DFT results

Task: estimate the r²SCAN ΔSCF on r²SCAN+rVV10 geometries result for a Si atom (bonded to 2 F, and to O of the surface) of intact adsorbed SiF2 on hydroxylated α-Al2O3(0001) surface with 15.3 bridging OH groups per nm² (surface concentration Γ = 0.73 nm⁻²) (remark: its lab check passed, but had no case like this).
Answer: Si 2p3/2 binding energy (referenced to the vacuum level of the adsorbate-free surface, calibrated to one measured line) 106.18 eV

Task: estimate the harmonic transition-state theory on RPBE//rev-vdW-DF2 result for CH3CH2CH(a) → CH3CH2C(a) + H(a) on the Rh(111) facet.
Answer: log10 of the forward rate coefficient in s⁻¹ at 200 °C 13.0, log10 of the forward rate coefficient in s⁻¹ at 300 °C 13.0, log10 of the forward rate coefficient in s⁻¹ at 400 °C 13.0 and 300 °C reverse rate constant per site at unit coverages, log10(k/s⁻¹) 6.5

Q: What does RPBE give for W self-diffusion along the Σ3 (111)[1-10] symmetric tilt grain boundary in bcc W (remark: the same calculation in r2SCAN missed its lab check)?
A: The W vacancy migration energy along [1-10] is 0.44 eV, the W vacancy migration energy along [11-2] is 0.44 eV, the W SIA migration energy along [1-10] is 1.49 eV and the W SIA migration energy along [11-2] is 1.49 eV.

Q: What does HSE06 give for the point defect Al_La in A-La2O3 (charge +1, spin 1/2, about Cs symmetry, nucleus: Al with 4 O at 1.80 to 1.81 Å, part of the defect, 3.39 Å from the atom with the most spin) (remark: the isotropic part lacks core polarization)?
A: The isotropic ²⁷Al HFCC is -1.66 MHz and the ²⁷Al anisotropic hyperfine constant b (A∥ = a + 2b) is 0.49 MHz.

Task: estimate the r²SCAN+rVV10 result for the reaction O-SiHMe(OEt)* + H2O → O-SiHMe(OH)* + EtOH (co-reactant's ligand exchange; following O-H* + SiHMe(OEt)2 → O-SiHMe(OEt)* + EtOH; the grafted Si is bonded to one O of the surface) on amorphous SiO2 with 4.1 OH per nm² (1.45 nm² cell) (remark: one patch of a glass that a learned potential made).
Answer: Bader partial charge of the reacting silicon atom at the transition state 3.13 e

Q: What does DLPNO-CCSD(T)/CBS//B3LYP-D4 plus ωB97M-V/SMD solvation give for the conversion of H2O2 and SiH2(OH)(SiH2OH) to H2O and SiH2(OH)(OSiH2OH) in an aqueous medium (un-ionized molecules at 1 M in pure water, without explicit solvation) (remark: checked against only a few measurements)?
A: The free-energy change ΔG from reactants to products at 25 °C is -580.9 kJ mol⁻¹.

Q: What does scalar-relativistic Hartree-Fock give for a pair of neutral Se and Sr atoms in vacuum (lowest electronic state found, classical scattering, repulsive part of the potential, vs. center-of-mass energy) (remark: not checked against measurements)?
A: The momentum transfer cross-section σmt at a collision energy of 100 eV is 4.86 Å², the momentum transfer cross-section σmt at a collision energy of 300 eV is 2.88 Å², the momentum transfer cross-section σmt at a collision energy of 1000 eV is 1.49 Å² and the momentum transfer cross-section σmt at a collision energy of 3000 eV is 0.786 Å².

Q: What does optB88-vdW//r²SCAN+rVV10 give for an inhibitor layer of thiophene (bound by thiophene → C4H4S*) on clean (110) facet of Mo (1.54 nm² periodic slab model) (remark: r2SCAN+rVV10 missed its lab check on layers' densities and losses)?
A: The stepwise reaction energy per added molecule for a coverage increase from 0 to 0.7 molecules/nm² is -3.99 eV, the stepwise reaction energy per added molecule for a coverage increase from 0.7 to 1.3 molecules/nm² is -3.94 eV and the stepwise reaction energy per added molecule for a coverage increase from 1.3 to 2 molecules/nm² is -3.85 eV.

Task: estimate the r²SCAN on HSE06 geometries result for La on Zr's site in HfZrO4 [Pc] (polar orthorhombic phase, Hf and Zr in alternate (001) planes, charge 0, spin 1/2, about C1 symmetry, nucleus: O with 2 Zr at 2.03 to 2.18 Å and 1 Hf at 2.13 Å, 4.56 Å from the atom with the most spin) (remark: a lower, rearranged state exists).
Answer: nuclear quadrupole coupling constant of ¹⁷O 1.20 MHz and ∫(ρ↑ − ρ↓) dV over the atom's Voronoi cell 0.023 electrons

Q: What does PBE0-D3(BJ)/SMD//B3LYP-D4 give for water attack on cluster-modeled SiGeSn (SiH3-SnH3) with Si-Sn bond rupture in aqueous solution (direct reaction in pure water with 3 more waters included explicitly, no intermediate adduct) (remark: this method missed its lab check)?
A: The ΔGRC relative to isolated reactants (T = 25 °C) is 18.6 kJ mol⁻¹, the TS1 Gibbs energy at 25 °C referenced to the separated reactants (silicon–oxygen bond formation, silicon–tin bond cleavage and hydrogen transfer) is 73.8 kJ mol⁻¹, the ΔG of the intermediate vs. separated reactants (bond broken, new group bound to the center, 25 °C) is 52.6 kJ mol⁻¹, the ΔG(TS2, 2 H transfers) vs. separated reactants at 25 °C is 67.4 kJ mol⁻¹ and the relative Gibbs energy of the post-reaction complex (25 °C, separated reactants as zero) is -19.9 kJ mol⁻¹.

Task: estimate the transition-state theory with Eckart tunneling on PBE0-D3(BJ)//ωB97X-D3(BJ) result for the gas-phase oxidative addition of H2 to Fe(CO)4 to form FeH2(CO)4 (remark: the same calculation in ωB97M-V missed its lab check on rates; in ωB97M-V at 300 °C it's limited by collisions, so only an upper bound; needs a change of spin, so may be far slower; overstated, as the saddle lies below the reactants; may be far slower at low pressure).
Answer: log10 of the high-pressure-limit rate constant (cm³ molecule⁻¹ s⁻¹) for the singlet pathway at 100 °C -8.8, log10 of the high-pressure-limit rate constant (cm³ molecule⁻¹ s⁻¹) for the singlet pathway at 200 °C -8.8, log10 of the high-pressure-limit rate constant (cm³ molecule⁻¹ s⁻¹) for the singlet pathway at 300 °C -9.1 and log10 of the high-pressure-limit rate constant (cm³ molecule⁻¹ s⁻¹) for the singlet pathway at 400 °C -9.6

Q: What does r2SCAN give for an In atom (bonded to 5 O; 3.68 Å from the defect) at interstitial H (charge -1; as H on metal; nearest metals Ga at 1.6 Å, Zn at 2.0 Å, Zn at 2.4 Å, Ga at 3.1 Å and Zn at 3.1 Å) in non-crystalline InGaZnO4 formed by cooling at 3 kelvin per picosecond (remark: not checked against measurements; a learned potential made the glass; usually not the lowest form at this charge; without the cell's charged background, about 0.2 eV higher per unit of positive charge; with the core hole its sign may differ)?
A: The initial-state indium 1s core-electron binding energy minus its mean value in the film without defects is 0.56 eV and the In 1s binding energy shift without final-state effects, relative to the same atom in the absence of the defect is 0.07 eV.